According to TM, Y$_4$Ti$_3$O$_{12}$ (yttrium titanium oxide) (space group No. 148) (lattice parameters set to La$_4$Ti$_3$O$_{12}$ values) has a calculated band gap of 2.69 eV.
At the SCAN level, Ag2HgSnS2Te2 (space group Fmm2) shows a calculated band gap of 0.00 eV.
At the r2SCAN meta-GGA level, GaAlSTeSe (space group No. 1) shows a calculated band gap of 2.55 eV.
At the TASK level, sulfur(IV) oxide (space group No. 4) (under an applied pressure of 1.5 GPa) shows a calculated band gap of 2.98 eV.
According to LC-ωPBE, bcc sulfur(VI) fluoride (under an applied pressure of 6 GPa) has a calculated band gap of 15.52 eV.
At the DD-RSH-CAM level, Na9PTe3 (space group Pm-3m) shows a calculated band gap of 1.80 eV.
At the HSE06+D3 level, ordered Zr$_{0.25}$Ti$_{0.75}$S$_2$ (space group No. 10) shows a calculated band gap of 0.80 eV.
At the r2SCAN meta-GGA level, the Mn-Pd-Ni compound Mn$_2$PdNi$_3$ (space group No. 10) shows a calculated band gap of 0.00 eV.
According to MGGAC, Nb$_2$S$_5$ (niobium sulfide) (space group No. 62) has a calculated band gap of 1.14 eV.
According to HSE06 hybrid DFT, C6H8Cl2N2Pt (space group P2/c) has a calculated band gap of 2.98 eV.
At the HSE06 hybrid DFT level, NiAlCl$_6$ (nickel aluminum chloride) (space group No. 12) (biaxial ε$_∥$ = +1.5%, (100) plane) shows a calculated band gap of 0.95 eV.
According to r2SCAN meta-GGA, CdHgV$_2$O$_6$ (cadmium mercury vanadium oxide) (space group No. 1) (P1 ordered phase, 100% dissimilar pairs) has a calculated band gap of 0.86 eV.